First-principles data

Crystal, System, Theory, Remark, Result
"hydroxylated anatase TiO2(001), with 4.7 terminal OH per nm²", "O atom (in HO2; bonded to O, and to Ti of the surface; accepting an H bond from O) of the adsorbed product of the step OH* + H2O2 → OOH* + H2O, coverage 0.78 per nm²", PBEsol ΔSCF on r2SCAN+rVV10 geometries, "the real surface's full reconstruction is left out; the product may have lower forms; less sure, as electrons probably drifted into a level that the hole pulls down", binding energy Eb of the oxygen 1s level with respect to the vacuum level of the surface without adsorbates (calibrated to one measured line) 538.03 eV; O 1s chemical shift referenced to the substrate's own O 1s line 2.35 eV
"bare, unpassivated (0001) surface of the α polymorph of Al2O3", "surface O atom (bonded to 3 Al, and to S of the adsorbate; level with the adsorbate-free surface's top heavy atom) beside intact adsorbed SF4, coverage 0.73 per nm²", HSE06 ΔSCF on r2SCAN+rVV10 geometries, "its lab check passed, but had no case like this; partly dissociated, with a bond stretched by over 18%; at best metastable, as a reacted form is lower", binding energy Eb of the oxygen 1s level with respect to the vacuum level of the surface without adsorbates (calibrated to one measured line) 536.46 eV; O 1s chemical shift referenced to the substrate's own O 1s line 1.22 eV
"ZrO2(-111) (monoclinic, clean surface)", "O atom (in C3H5O2; bonded to C, and to Zr of the surface; one of 2 alike) of reacted EtCOOH (split into C3H5O2 (on Zr) and H (on O)), coverage 0.75 per nm²", HSE06 ΔSCF on r2SCAN+rVV10 geometries, "its lab check passed, but had no case like this; other products may be lower", binding energy Eb of the oxygen 1s level with respect to the vacuum level of the surface without adsorbates (calibrated to one measured line) 536.91 eV; O 1s chemical shift referenced to the substrate's own O 1s line 1.73 eV
clean hexagonal La2O3(0001), "surface O atom (bonded to O and 3 La; 1.4 Å below the adsorbate-free surface's top heavy atom) beside reacted F2 (split into 2 × F (on La)), coverage 0.83 per nm²", PBEsol ΔSCF on r2SCAN+rVV10 geometries, "its lab check passed, but had no case like this; other products may be lower; a little less sure, as it converged slowly", binding energy Eb of the oxygen 1s level with respect to the vacuum level of the surface without adsorbates (calibrated to one measured line) 536.39 eV
α-cristobalite SiO2(101) with 4.9 Q³ silanols/nm², "O atom (in C2H6O2Sb; bonded to C and Sb; accepting an H bond from O) of the adsorbed product of the step O-Sb(OEt)2* + H2O → O-Sb(OH)(OEt)* + EtOH (earlier: Sb(OEt)3 binds at O-H and loses OEt as EtOH), coverage 0.61 per nm²", r2SCAN ΔSCF on r2SCAN+rVV10 geometries, "its lab check passed, but had no case like this; the product may have lower forms; less sure, as electrons probably drifted into a level that the hole pulls down", binding energy Eb of the oxygen 1s level with respect to the vacuum level of the surface without adsorbates (calibrated to one measured line) 537.63 eV; O 1s chemical shift referenced to the substrate's own O 1s line -0.34 eV; final-state term of ΔEB(O 1s) relative to the substrate peak -0.66 eV
amorphous Ta2O5 with 4.7 OH per nm², "O atom (in C6H15O3Ti; bonded to H and Ti; accepting an H bond from O, donating an H bond to O) of the adsorbed product of the step O-Ti(OiPr)3* + H2O → O-Ti(OH)(OiPr)2* + iPrOH (earlier: Ti(OiPr)4 binds at O-H and loses OiPr as iPrOH), coverage 0.79 per nm²", HSE06 ΔSCF on r2SCAN+rVV10 geometries, "its lab check passed, but had no case like this; one small patch, and a learned potential made the glass; the surface is metastable, as it has a lower form; the product may have lower forms", binding energy Eb of the oxygen 1s level with respect to the vacuum level of the surface without adsorbates (calibrated to one measured line) 535.39 eV; O 1s chemical shift referenced to the substrate's own O 1s line 0.08 eV
Cl-terminated Si0.5Ge0.5(100)-(2×1) (one Cl per dimer atom), "O atom (bonded to Ru, and to Si of the surface; one of 2 alike) of intact adsorbed RuO4, coverage 0.82 per nm²", HSE06 ΔSCF on r2SCAN+rVV10 geometries, "its lab check passed, but had no case like this; one random arrangement of the alloy; at best metastable, as a reacted form is lower; a bond of the surface opens; less sure, as electrons probably drifted into a level that the hole pulls down", binding energy Eb of the oxygen 1s level with respect to the vacuum level of the surface without adsorbates (calibrated to one measured line) 536.60 eV
"OH-terminated m-HfO2(-111) (terminal OH: 2.3 nm⁻², bridging OH: 2.3 nm⁻²)", "surface O atom (bonded to 3 Hf, and to Hf of the adsorbate; 1.3 Å below the adsorbate-free surface's top heavy atom) beside the adsorbed product of the step O-Hf(NMe2)3* + O → O-Hf(NMe2)2(NMeCH2)* + OH (earlier: Hf(NMe2)4 binds at O-H and loses NMe2 as HNMe2), coverage 0.76 per nm²", r2SCAN ΔSCF on r2SCAN+rVV10 geometries, "its lab check passed, but had no case like this; the product may have lower forms", binding energy Eb of the oxygen 1s level with respect to the vacuum level of the surface without adsorbates (calibrated to one measured line) 535.10 eV; O 1s chemical shift referenced to the substrate's own O 1s line -0.11 eV; initial-state O 1s chemical shift referenced to the substrate signal -0.09 eV; final-state term of ΔEB(O 1s) relative to the substrate peak -0.02 eV
bare (111)-oriented platinum surface, "O atom (in OH; bonded to H, and to Pt of the surface; accepting an H bond from O) of reacted H2O2 (split into 2 × OH (on Pt)), coverage 0.94 per nm²", r2SCAN ΔSCF on r2SCAN+rVV10 geometries, other products may be lower, O 1s core-level binding energy relative to EF (calibrated against one experimental peak) 529.88 eV
bixbyite In2O3 exposing an adsorbate-free (111) plane, "O atom (bonded to C, and to In of the surface) of intact adsorbed acetic acid, coverage 0.56 per nm²", HSE06 ΔSCF on r2SCAN+rVV10 geometries, "at best metastable, as a reacted form is lower", binding energy Eb of the oxygen 1s level with respect to the vacuum level of the surface without adsorbates (calibrated to one measured line) 535.11 eV; O 1s chemical shift referenced to the substrate's own O 1s line 0.21 eV
bare (111)-oriented nickel surface, "O atom (in CO; bonded to C) of the adsorbed product of the step CoCp(CO)2 → Co(C5H5)(CO)* + CO*, coverage 1.20 per nm²", PBEsol ΔSCF on r2SCAN+rVV10 geometries, "its lab check passed, but had no case like this; the product may have lower forms", O 1s core-level binding energy relative to EF (calibrated against one experimental peak) 530.87 eV
hydroxyl-covered wurtzite-type ZnO(0001) bearing 5.6 bridge-bonded OH groups per square nanometer, "surface O atom (bonded to H and Zn, and to Hf of the adsorbate; donating an H bond to O; 0.6 Å above the adsorbate-free surface's top heavy atom) beside the adsorbed product of the step O-H* + Hf(NMe2)4 → O-Hf(NMe2)3* + HNMe2, coverage 0.92 per nm²", HSE06 ΔSCF on r2SCAN+rVV10 geometries, "its lab check passed, but had no case like this; the slab has an unscreened polarization field; the slab's own field lowers the top's lines by roughly 0.2 eV against the substrate's; the product may have lower forms", binding energy Eb of the oxygen 1s level with respect to the vacuum level of the surface without adsorbates (calibrated to one measured line) 534.27 eV; O 1s chemical shift referenced to the substrate's own O 1s line 1.16 eV
bare Co(0001), "O atom (bonded to 3 Co of the surface) of the adsorbed product of the step OH* → O* + H* (earlier: OH is adsorbed alone), coverage 1.19 per nm²", RPBE ΔSCF on r2SCAN+rVV10 geometries, the product may have lower forms, O 1s core-level binding energy relative to EF (calibrated against one experimental peak) 529.41 eV
pristine C54 TiSi2(001), "O atom (bonded to C, and to Ti of the surface; one of 4 alike) of intact adsorbed dicobalt hexacarbonyl tert-butylacetylene, coverage 0.64 per nm²", RPBE ΔSCF on r2SCAN+rVV10 geometries, "its lab check passed, but had no case like this; the thin slab distorts; the surface is metastable, as it has a lower form; partly dissociated, with a bond stretched by over 18%", O 1s core-level binding energy relative to EF (calibrated against one experimental peak) 530.70 eV
adsorbate-free β-Si3N4(0001), "O atom (bonded to H and C; donating an H bond to N) of intact adsorbed HCOOH, coverage 0.67 per nm²", PBEsol ΔSCF on r2SCAN+rVV10 geometries, "its lab check passed, but had no case like this; the surface is metastable, as it has a lower form; at best metastable, as a reacted form is lower", binding energy Eb of the oxygen 1s level with respect to the vacuum level of the surface without adsorbates (calibrated to one measured line) 537.98 eV
"TiN(111), with a full layer of NH in the places of the next N", "O atom (bonded to Ti of the surface; accepting an H bond from N) of reacted O3 (split into HO2 (with H from the slab, on Ti) and O (on Ti)), coverage 1.08 per nm²", RPBE ΔSCF on r2SCAN+rVV10 geometries, "its lab check passed, but had no case like this; an idealized termination; other products may be lower", O 1s core-level binding energy relative to EF (calibrated against one experimental peak) 528.70 eV